Task: estimate the DFT (PBEsol) result for VZr4N5 (space group No. 166).
Answer: density 7.244 g/cm³, mean distance to the nearest neighbour 2.218 Å, lattice constant a 3.173 Å, lattice constant c 38.33 Å and mean distance from the Zr site to its 6 nearest neighbours 2.258 Å

Task: estimate the rev-vdW-DF2 result for Sb2Ge2Se2S3 (space group P3m1).
Answer: density 5.070 g/cm³, mean distance to the nearest neighbour 2.738 Å, lattice constant a 3.933 Å and lattice constant c 15.72 Å

Experimentally, SnO2 (cassiterite, P42/mnm) has a density of 6.99 g/cm³ (pure material).
Q: What does DFT (PBE) give for SnO2 (space group No. 180)?
A: The density is 3.591 g/cm³, the mean distance to the nearest neighbour is 1.950 Å, the lattice constant a is 6.030 Å, the lattice constant c is 6.640 Å and the mean distance from the Sn site to its 4 nearest neighbours is 1.950 Å.

When Pd (Fm-3m) is measured, the density is 12.02 g/cm³ (wrought metal).
Q: What does DFT (PBE) give for hcp Pd (space group P63/mmc)?
A: The density is 11.50 g/cm³, the mean distance to the nearest neighbour is 2.765 Å, the lattice constant a is 2.765 Å, the lattice constant c is 4.642 Å and the mean distance from the Pd site to its 12 nearest neighbours is 2.791 Å.